Simulation summary

DFT-r2SCAN run on cubic TiN (space group Fm3̄m, No. 225), V_N–H complex, H coordinated by 6 Ti finished: energy quantum of the softest of the three localised hydrogen vibrations with the host held fixed = 105 meV, intermediate ħω of the three localized H modes in a rigid host lattice = 105 meV, ħω_max of the three H modes (fixed host) = 105 meV
r2SCAN with semicore states run on underdense amorphous InGaZnO₄ of density 5.53 g/cm³, O atom (bonded to 1 Ga and 2 Zn at 1.82 to 1.94 Å), quenched structure 6, no defects (remark: such values missed their lab check; a learned potential made the glass) finished: oxygen-17 quadrupolar coupling C_Q = 4.64 MHz
RPBE//rev-vdW-DF2 run on HCl(ads) → Cl(ads) + H(ads) on Ru(0001) with 7.9 Cl atoms per nm² preadsorbed, lateral cell area: 1.02 nm² (remark: it binds differently on the clean surface; the clean surface's value is doubtful) finished: difference in gas-referenced transition-state energy between the covered and clean surfaces (covered − clean) = 0.98 eV
DFT-PBEsol run on cubic TaC (space group Fm3̄m, No. 225), W randomly substituted for Ta, 6% of Ta sites, equivalent to 2.9 per 100 total lattice sites finished: typical spacing from one tungsten atom to the closest other tungsten atom = 4.75 Å, typical shortest W–Ta distance for each W atom = 3.09 Å, typical shortest W–C distance for each W atom = 2.19 Å, typical spacing from one tantalum atom to the closest other tantalum atom = 3.12 Å, typical shortest Ta–C distance for each Ta atom = 2.21 Å, typical spacing from one carbon atom to the closest other carbon atom = 3.13 Å
RPBE//rev-vdW-DF2 run on the reaction CH3C(CH3)NH* → CH3C(CH3)N* + H* on Si-terminated Mo3Si(110) (remark: not checked against measurements) finished: reaction energy E_rxn, non-interacting separate adsorbates = -0.12 eV
DFT-r2SCAN run on 4H-SiC (space group P63mc), B on Si's site next to F on C's site, in its lowest form at each charge (remark: not checked against measurements) finished: P_min (q = +2, E_F at VBM), lowest principal value of the elastic dipole tensor P_ij (P > 0 for expansion) = -10.7 eV, intermediate principal value of the force dipole tensor (elastic dipole, positive for dilation of the crystal) in the +2 charge state, E_F at the valence band top = -5.5 eV, maximum eigenvalue of the elastic dipole tensor P_ij for q = +2 and E_F = E_VBM (positive = expansive) = 6.6 eV
DFT-PBEsol run on cubic BAs, Pᵢ center, defect charge of -1 (remark: from a small supercell, whose images affect the defect strongly) finished: smallest eigenvalue of the on-site force-constant matrix of P = 9.3 eV/Å², middle eigenvalue of the on-site force-constant matrix of P = 21.5 eV/Å², largest eigenvalue of the on-site force-constant matrix of P = 28.8 eV/Å²
DFT-r2SCAN run on cubic Cu (space group Fm3̄m, No. 225), Pb_Cu at the (111) intrinsic stacking fault finished: Bader charge of Pb at the site nearest the fault plane = 0.12 e, distance between lead and its closest atom, for Pb on the site nearest the fault plane = 2.632 Å, QTAIM charge of Pb at a site remote from the fault = 0.12 e, d_NN(Pb) far from the fault = 2.632 Å, ΔV_rel at a site remote from the fault plane = 14.3 Å^3